Calculated properties

At the r²SCAN level, 3R-ZrCl2 shows an energy separation between the highest and second-highest valence bands at the VBM k-point of 3.00 eV, a closest approach in energy of the next band to the lowest conduction band in the vicinity of the CBM of 0.55 eV, a smallest separation ΔE_min to the next band for near-edge hole states of 3.00 eV, an average effective mass of the heavier carrier (r2SCAN) of 0.84 m₀ and a r2SCAN contrast between electron and hole directions of 8.7.